DFT results

| crystal | symmetry | theory | remark | hole effective mass (harmonic mean over directions) [m_0] |
|---|---|---|---|---|
| ZnMg2O3 | P-3m1 | PBEsol | doubtful | 2.109 |